DFT results

harmonic transition-state theory on optB88-vdW//rev-vdW-DF2 run on the reaction Ru(C6H6)(chd)* → Ru(chd)* + C6H6* on Al-terminated RuAl(100) precovered with 16.1 H per nm², 1.61 nm² cell, chd: 1,3-cyclohexadiene (remark: the same calculation in rev-vdW-DF2 missed its lab check on clean surfaces' barriers; DFT didn't follow the whole path; may be too fast, as any rise to the separated fragments isn't counted) finished: log10 of the rate constant of the forward reaction in s⁻¹ at 200 °C = 0.7, log10 of the rate constant of the forward reaction in s⁻¹ at 300 °C = 2.9, log10 of the rate constant of the forward reaction in s⁻¹ at 400 °C = 4.5
rev-vdW-DF2 run on CH adsorbed on the (010) surface of ScSi with mixed Sc/Si termination (lattice parameters c < a < b) (remark: this method missed its lab check) finished: formation energy (reference species: CH₄(g), H₂(g)) = 1.34 eV
r2SCAN with HSE06 band edges run on orthorhombic Si₂CN₄ (Aea2, No. 41), La_C, Δμ_La = -5.03 eV, Δμ_C = 0 eV, relative to the elemental phases (remark: the host itself is unstable; the chemical potentials are unsure; not converged with the cell's size; an unsure finite-size correction; not checked against measurements) finished: formation energy in the +3 charge state with the Fermi level at the valence band maximum = 0.73 eV, formation energy in the +2 charge state with the Fermi level at the valence band maximum = 1.88 eV
r2SCAN+rVV10 run on Br/Si(111), coverage 1.3 Br nm⁻², adsorbed on the clean 2×2 adatom/rest-atom reconstruction, reaction HBr(g) → Br(surface) + 1/2 H2(g), 1.53 nm² surface cell (remark: this method missed its lab check on metals) finished: average reaction energy from zero to this coverage = -1.90 eV
DD-RSH-CAM run on ZnSe, C_Zn (remark: a charge may not be stable) finished: transition level ε(0/+) measured from the VBM = 1.76 eV, transition level ε(0/+) measured down from the CBM = 1.32 eV, transition level ε(-/0) measured from the VBM = 1.88 eV, transition level ε(-/0) measured down from the CBM = 1.20 eV
B3LYP-D4/C-PCM run on the first intermediate in the aqueous cleavage of the Si-Ge bond of Si(OH)3-Ge(GeH3)3 (a cluster model of SiGe) by HF, 3 further explicit waters, etchant at 1 mol/L, associative path; at this point: adduct finished: length of the Si–Ge bond to the leaving group = 2.405 angstrom, length of the new Si-F bond = 1.769 angstrom, angle of the new bond relative to the bond to the leaving group = 87 °
r2SCAN+rVV10 run on amorphous TiSi2O6, one CO2 molecule, at one cell's bottleneck, in a ring of 1 Ti, 7 Si and 8 O atoms, centred 1.98 Å from the nearest atom of the undisturbed glass, closest contact C to O 2.42 Å, at the transition state (remark: a learned potential made the glass; for the intact gas, which may also react with the glass) finished: 7th highest harmonic frequency from the guest-only partial Hessian = 220 1/cm, 8th highest harmonic frequency from the guest-only partial Hessian = 200 1/cm
HSE06 ΔSCF on r2SCAN+rVV10 geometries run on monoclinic ZrO₂(1̄11) hydroxylated to 4.5 bridged OH groups/nm², C atom (bonded to 2 H, O and C) of intact adsorbed SiMe3(OEt), adsorbed at a surface density of 0.75 × 10¹⁴ per cm² (remark: not checked against measurements; a bond of the surface opens) finished: core-level C 1s binding-energy shift (relative to C bonded to 2 H, O and C in gaseous SiMe3(OEt)) = -0.18 eV
r2SCAN+rVV10 run on WCl₅ on the bare (0001) facet of hexagonal La₂O₃, molecular adsorbate, areal density 0.83 nm⁻² (remark: not checked against measurements) finished: adsorption energy, negative when adsorption is favourable = -3.77 eV
DFT (r2SCAN) run on wurtzite ZnS with 16.7% Mg on the cation sublattice, cell and ions relaxed to zero stress, one Zn₄₀Mg₈S₄₈ SQS cell, single ferroelectric domain (remark: not checked against measurements) finished: piezoelectric charge constant d33 = 2.9 pm/V, piezoelectric charge constant d31 = -1.7 pm/V, piezoelectric charge constant d15 = -4.8 pm/V, substrate-clamped piezoelectric response d33,f along c = 1.81 pm/V
r2SCAN on r2SCAN+rVV10 geometries run on a free-standing (001) film of 6 cation layers cut from monoclinic (P21/c) ZrO2, 2×1 cell, bare, doped with 2 Dy for Zr and 1 O vacancy per 54 Å² cell, dopants in the outermost cation layer (remark: the same calculation in r2SCAN+rVV10 missed its lab check; includes the doped film's leaving its phase with the dopants in the middle) finished: ΔE_seg(Dy) relative to the middle of the film, < 0 if favorable = -0.201 eV per Dy
DFT-LDA run on La- and Ta-codoped o-HfO₂ (Pca2₁), La at 6.25% and Ta at 6.25% of the cation sublattice, (001) epitaxial film, biaxial strain of -2%, alloy modelled by one Hf₂₈La₂Ta₂O₆₄ SQS, spatially uniform switching where the spacer layers turn polar and the polar layers turn into spacers (remark: the same calculation in r2SCAN+rVV10 missed its lab check; real films switch at far lower fields) finished: intrinsic E_c from the steepest slope of the path (forward) = 14.1 MV/cm, E_c (intrinsic, max. path slope, backward) = 15.5 MV/cm
DD-PBE0 on HSE06 geometries run on α-Al2O3 (R-3c), Cl on O's site next to N on O's site, charge +1, spin 1/2, about C1 symmetry, nucleus: Al with 5 O at 1.87 to 1.99 Å and 1 N at 1.93 Å, 1.93 Å from the atom with the most spin finished: quadrupole coupling constant C_Q(²⁷Al) = -4.28 MHz, N↑ − N↓ in the atom's Voronoi cell = 0.002 electrons
ωB97X-D3(BJ) run on gas-phase oxidative addition Rh(C₂H₄)(acac) + CH₄ → RhH(C₂H₄)(acac)(CH₃), acac: acetylacetonate finished: first reactant's Hirshfeld charge on rhodium = 0.33 e, bond distance d(C–H) (reactant 2, reacting bond) = 1.10 angstrom, C–H Mayer bond order in the second reactant (reacting bond) = 1.00, charge on the carbon centre in the second reactant by Hirshfeld partitioning = -0.17 e
r2SCAN + one-dimensional multiphonon theory with HSE06 coupling run on HfZrO4 (Pc), N on O's site, on the O site with 2 Hf + 1 Zr neighbours at a mean 2.11 Å, net spin 1 μB at charge +2 and 0 μB at charge +1, in a metastable form at charge +1 (remark: other routes probably dominate; such values missed their lab check badly, and real capture can be far faster) finished: direct multiphonon electron capture cross-section at 300 K, charge state +2 = 6.7e-23 cm²
hybrid DFT (HSE06) run on interstitial H in amorphous In-Si-O with an In/Si atomic ratio of 5/1, averaged over samples, E_F at the CBM, relative to ½H₂ (remark: a learned potential made the glass; the activation energy is too high, to judge by measurements on In-Ga-Zn oxides) finished: E_f + E_m (lowest formation energy, long-range migration barrier), q = +1 = 0.04 eV
HISS run on GaSb, Va_Sb, μ_tot(q = +1) = 0 μB, μ_tot(q = 0) = 1 μB (remark: one charge is never the lowest (negative U); such values missed their lab check) finished: E_em^vert (e⁻ capture, initial q = +1) = 0.15 eV, vertical photoionization energy for electron emission from charge state 0 = 0.85 eV, E_em^vert (h⁺ capture, initial q = 0) = 0.23 eV, E_opt (vertical), hole photoionization to the valence band from charge +1 = 0.93 eV
PBEsol on r2SCAN+rVV10 geometries run on shorted MIM structure with iridium-terminated IrAl(001) plates and a (001)-oriented P4mm PbZr₀.₅Ti₀.₅O₃ insulator, 16 cation planes thick, ending in (Zr,Ti)O2 below and PbO above, ordered alloy, CsCl-type IrAl strained to fit the film, abrupt single-domain model (remark: not checked against measurements; the electrode is strained by up to 5.7%; an energy is sensitive to the k-mesh) finished: [E(P↑) − E(P↓)]/A = -0.57 J m⁻²
hybrid DFT (HSE06) run on C (Fd-3m), Ga on C's site, charge 0, spin 1/2, about C3v symmetry, nucleus: C with 4 C at 1.52 to 1.56 Å, 4.17 Å from the atom with the most spin, mean of 3 alike finished: isotropic ¹³C hyperfine coupling constant = 2.53 MHz, dipolar part of the ¹³C hyperfine interaction, (A∥ − A_iso)/2 = 2.50 MHz, N↑ − N↓ in the atom's Voronoi cell = 0.016 electrons, integrated s spin density inside the atomic PAW sphere = 0.001 electrons, net p-electron spin within the atom's projector augmented-wave sphere = 0.011 electrons
HSE06-D3(BJ)//r2SCAN+rVV10 run on 6-fold site of α-AlF₃(011̄2), reaction AlI2* + F* → Al vacancy + AlFI2(g) at a top Al atom (originally bonded to 6 F), 1.92 nm² surface cell (remark: not checked against measurements; a state may be metastable) finished: etch product desorption energy = 4.53 eV
r2SCAN on HSE06 geometries run on α-quartz GeO2 (P3121), Y on Ge's site, charge +1, spin 1, about C1 symmetry, nucleus: O with 1 Ge at 1.78 Å, with the most spin (remark: a lower, rearranged state exists; the ground state is unsure; in a test radical the isotropic part was over 25% off the all-electron value) finished: ¹⁷O isotropic hyperfine coupling constant = -49.9 MHz, axial component of the ¹⁷O hyperfine tensor, (A∥ − A_iso)/2 = -65.4 MHz
optB88-vdW//rev-vdW-DF2 run on SiH₃SiH₂SiH₂–H bond-breaking step Si₃H₈* → SiH₃SiH₂SiH₂* + H* on Si-terminated CoSi₂(111) with 3.4 acac nm⁻² preadsorbed, 1.49 nm² cell, acac: acetylacetonate (remark: the same calculation in rev-vdW-DF2 missed its lab check on clean surfaces' barriers; the layer has a lower arrangement that the search missed; the clean surface's cell may differ in width; the clean surface's value is doubtful; it binds differently on the clean surface) finished: transition-state energy relative to that on the clean surface, both referenced to the gas phase = 1.22 eV
hybrid DFT (HSE06) run on bixbyite In2O3 (Ia-3), Mo on In's site next to interstitial O, charge 0, spin 1/2, on the In site with 6 O at a mean 2.19 Å, about C1 symmetry, nucleus: In with 6 O at 2.13 to 2.31 Å, 3.31 Å from the atom with the most spin (remark: the isotropic part lacks core polarization) finished: ¹¹⁵In isotropic hyperfine constant = 199 MHz, ¹¹⁵In dipolar hyperfine coupling T (A∥ = A_iso + 2T) = 4.77 MHz
r2SCAN+rVV10 run on single adsorbed manganese atom on (111)-oriented iridium strained 1.5% in biaxial tension (remark: this method missed its lab check on metal adatoms; the program warned about an electronic state) finished: adsorption energy relative to the free atom (negative = bound) = -4.038 eV